DFT results

At the HSEsol level, the (010) surface of Sc6Zn5Sn [Cmmm] (14.2 Å film) shows a calculated band gap of 0.00 eV. At the DFT (PBEsol) level, a Ta atom occupying a Ge lattice site (Ta_Ge) in MnCo₂Ge [Fm3̄m] (12.5% Ta doping) shows a density of states within about 0.4 eV of the Fermi level of 0.412 states/eV per atom, a spin polarisation near the Fermi level of 53.25 %, a net spin moment of the cell of 41 μB and a largest spin moment on one atom of 3.134 μB.